At the r2SCAN+U level, FrCrF6 in C2/m shows an electron effective mass along an axis tilted 4 degrees from [101] of 15 m_0, an electron effective mass along the b axis of 33 m_0 and an electron effective mass along an axis tilted 21 degrees from [10−1] of 37 m_0.

At the r²SCAN level, Li2GeWO6 in R3 shows an in-plane (ab) electron effective mass of 0.77 m_0 and an electron mass parallel to the c-axis of 9.4 m_0.

According to r²SCAN, BiCm3Sn4O14 in R-3m has an in-plane (ab) electron effective mass of 0.54 m_0 and an electron mass parallel to the c-axis of 0.38 m_0.

According to r2SCAN+rVV10, PbCl4 in C2/c has an electron effective mass along an axis tilted 9 degrees from [101] of 0.85 m_0, an electron effective mass along the b axis of 1.1 m_0 and an electron effective mass along [10−1] of 1.3 m_0.

At the r2SCAN+U level, Sr3NbV2O9 in P2 shows an electron effective mass along the b axis of 7.4 m_0 and an electron effective mass along an axis tilted 11 degrees from [101] of 9.8 m_0.

At the r2SCAN+rVV10 level, Rb4La3CeS8 in R-3m shows an in-plane (ab) electron effective mass of 1.4 m_0 and an electron mass parallel to the c-axis of 1.2 m_0.

At the r2SCAN+rVV10 level, Tl2PmSmSe4 in P2/m shows an electron effective mass along the b axis of 0.55 m_0, an electron effective mass along [100] of 0.56 m_0 and an electron effective mass perpendicular to the ab plane of 5.3 m_0.

According to r²SCAN, Li4RhSbO6 in C2 has an electron effective mass along an axis tilted 3 degrees from [101] of 2.5 m_0, an electron effective mass along the b axis of 4.2 m_0 and an electron effective mass along an axis tilted 3 degrees from [10−1] of 4.3 m_0.